Simulation summary

crystal & symmetry & case & functional & remark & a_iso(¹⁷O) [MHz] & ¹⁷O dipolar hyperfine coupling T (A∥ = a_iso + 2T) [MHz] & quadrupolar coupling constant χ of oxygen-17 [MHz] & spin density integrated over the atom's Voronoi cell [electrons] \\
\hline
ordered Hf0.5Zr0.5O2 & Pc, no. 7 & H_i-Sr_Hf complex, polar orthorhombic phase, Hf and Zr in alternate (001) planes, charge 0, spin 1/2, about C1 symmetry, nucleus: O with 1 O at 2.08 Å, 1 Hf at 2.09 Å, 1 Zr at 2.10 Å and 1 Sr at 2.32 Å, with the most spin & DD-PBE0 on HSE06 geometries & this charge is never the stable one & -52.2 & -94.7 & -9.69 & 0.585 \\